compound & symmetry & system & functional & remark & result \\
\hline
YCu4 & I4/mmm & - & DFT-PBEsol & - & density of states within about 0.2 eV of the Fermi level 0.446 states/eV per atom \\
ZrTa2Al4 & I4/mmm & (101) facet, 12.6 Å thick & vdW-DF-cx & doubtful: it includes the strain energy of another functional's geometry & surface energy 2.3 J/m2 \\
SrSn2Te3 & Pmc2_1 & (110) facet, 4.0 Å thick & DFT (r2SCAN) & - & surface energy 0.2 J/m2 \\
Ba3CaFe2O9 & P-3m1 & neutral Fe vacancy, 30-atom cell & r²SCAN+rVV10 & - & net spin moment of the cell 2 μB; largest spin moment on one atom 2.391 μB \\